First-principles data

We ran r²SCAN on a small hole polaron in Y4Si2O7S3 (I4_1/amd) and found that its trapping energy is 0.71 eV, its energy level above the valence band maximum is 1.50 eV and its strain energy of the distorted lattice is 0.79 eV.
We ran r²SCAN on a small hole polaron in ZnWO3F2 (Cmcm) and found that its trapping energy is 1.04 eV, its energy level above the valence band maximum is 2.69 eV, its strain energy of the distorted lattice is 1.65 eV and its hopping energy barrier E_hop is 0.11 eV.
We ran r2SCAN+rVV10 on a self-trapped electron in ZrS3 (P21/m) (remark: no self-trapped carrier was found) and found that its trapping energy is 0.00 eV.
When a self-localized electron in kesterite AgCuZnSnSe4 is calculated with r2SCAN+rVV10 (remark: no self-trapped carrier was found), the trapping energy is 0.00 eV.